First-principles data

crystal  symmetry  functional  result
Nb2Mo2CN2  Imm2  DFT (PBEsol)  DOS within ~0.2 eV of E_F 0.430 states/eV per atom
Sn8GeC7  P-4  PET-OMat-S (machine-learned potential)  lowest optical phonon frequency at Γ (imaginary shown as negative) -92.90 cm⁻¹